Computed values

Crystal & Space group & Case & Theory & Remark & Result & measured \\
\hline
intermetallic MgLaAlPb$_{2}$ & P3m1, trigonal & - & DFT (PBEsol) & - & formation energy -0.24 eV/atom & - \\
Na2GeTeO6 & R-3 & - & MACE-MPA-0 (machine-learned potential) & - & formation energy -1.55 eV/atom & - \\
Sc$_{2}$SnSe (scandium tin selenide) & R-3m, rhombohedral & cell parameters taken from Sc$_{2}$GeSe & MACE-MPA-0 (machine-learned potential) & - & lowest optical phonon at the zone centre (negative if imaginary) 148.9 cm⁻¹ & - \\
SbRuO3 & R3c, no. 161 & - & DFT (PBEsol) & - & bulk modulus 164 GPa & - \\
LiThNSe & R-3m, rhombohedral & shear strain of +4.5% between the [11-20] and [1-100] directions & DFT (PBEsol) & - & lowest optical phonon at the zone centre (negative if imaginary) 81.79 cm⁻¹ & - \\
Ti3RhPt2 & P4/mmm & - & TM & - & calculated band gap 0.00 eV & - \\
BaSrB$_{2}$S$_{5}$ & P1, triclinic & - & DFT (PBEsol) & without LO-TO splitting & highest zone-center phonon frequency 919 cm-1 & - \\
intermetallic Mg$_{3}$RhCu$_{2}$ & P4/mmm, tetragonal & - & DFT (LDA) & - & elastic constant C33 116.2 GPa; elastic constant C44 72.82 GPa; Poisson's ratio (Hill average) 0.310; longitudinal speed of sound in a polycrystal 5.154 km/s; transverse speed of sound in a polycrystal 2.705 km/s; elastic Debye temperature 370.7 K & - \\
ScGaN$_{2}$ (scandium gallium nitride) & P4/nmm, tetragonal & - & PET-OMat-S (machine-learned potential) & - & formation energy -0.98 eV/atom & - \\
Li$_{4}$Sr$_{3}$SnSiN$_{6}$ & Cm, monoclinic & - & MS0 & - & calculated band gap 2.38 eV & - \\
intermetallic Ta$_{2}$V$_{2}$WCr & P4mm, tetragonal & - & DFT (PBEsol) & - & lowest optical phonon at the zone centre (negative if imaginary) 38.29 cm⁻¹ & - \\
In$_{4}$NPAs$_{2}$ & P-4m2, tetragonal & - & GFN1-xTB (tight binding) & - & lowest optical phonon at the zone centre (negative if imaginary) 15.52 cm⁻¹ & - \\
intermetallic Ta$_{5}$Rh$_{2}$ & I4/mmm, tetragonal & - & DFT (PBEsol) & - & lowest optical phonon at the zone centre (negative if imaginary) 63.62 cm⁻¹ & - \\
Cs$_{2}$LiAlCl$_{6}$ (cesium lithium aluminum chloride) & Fm-3m, cubic & - & DD-r2SCANH & - & calculated band gap 7.32 eV & - \\
intermetallic TaPt & P4/mmm, tetragonal & - & HISS & - & density of states within about 0.4 eV of the Fermi level 0.344 states/eV per atom; highest zone-centre vibration of the computed cell 215.4 cm⁻¹ & - \\
Na$_{2}$LiInBr$_{2}$Cl$_{4}$ & P1, triclinic & - & DFT (PBEsol) & - & static dielectric constant 6.7 & - \\
intermetallic Hf$_{2}$NiAl$_{3}$ & R-3m, rhombohedral & - & OFR2 & - & density of states within about 0.2 eV of the Fermi level 0.811 states/eV per atom & - \\
R-phase BiFeO$_{3}$ & - & -0.5% axial strain in the [0001] direction & hybrid DFT (HSE06) & - & net magnetic moment 0.00 μB/atom & BiFeO3 (perovskite): saturation moment per atom 0.01 μB (in a saturating field, 5 K, weak ferromagnetism of canted antiferromagnet, epitaxial film, SQUID magnetometry) \\
intermetallic AgCu$_{7}$ & Fm-3m, cubic & - & PET-OMat-S (machine-learned potential) & - & formation energy 0.06 eV/atom & - \\
intermetallic WCu$_{2}$ & P6/mmm, hexagonal & - & hybrid DFT (HSE06) & - & calculated band gap 0.00 eV & - \\
Zr$_{2}$STe$_{3}$ & Cm, monoclinic & - & rVV10 & doubtful: it relaxed to a cell whose proportions differ from the given one's by over 8% & volume 29.8 Å³/atom & - \\
BaMnAs (barium manganese arsenide) & P4/nmm, tetragonal & - & DFT (PBEsol) & - & density of states within about 0.2 eV of the Fermi level 0.644 states/eV per atom; spin polarisation near the Fermi level -30.13 %; shear modulus (Hill average) 15.97 GPa; Young's modulus (Hill average) 40.89 GPa; elastic constant C11 84.61 GPa; elastic constant C12 32.42 GPa & - \\
TaNbSe (tantalum niobium selenide) & P4/nmm, tetragonal & - & optB88-vdW & doubtful: it includes the strain energy of another functional's geometry & energy of mixing from Ta2Se and Nb2Se in the P4/nmm structure -37.52 meV/atom & - \\
LaAlSe$_{2}$ (lanthanum aluminum selenide) & P2$_{1}$/m, monoclinic & - & DFT (PBEsol) & doubtful & static dielectric constant 30.8 & - \\